Formula  Symmetry  Case  Theory  Remark  P nearest-neighbour distance at the dislocation core (q = 0) [Å]  Löwdin atomic charge of P at the dislocation core (defect charge state 0) [e]  Separation between the most favourable binding site and the centre of the dislocation core in charge state 0 [Å]  Excess Voronoi volume of its most stable site in the clean dislocation core, for charge state 0 [%]
GaAs  F-43m  P on As's site at the As core of the Lomer edge dislocation, Burgers vector 1/2⟨110⟩, line along ⟨110⟩, glide plane (001), core structure: 5/7 ring, one defect per 16.0 Å of line  r2SCAN meta-GGA  the crystal between the cell's cores is strongly sheared  2.29  -0.07  4.3  -10.4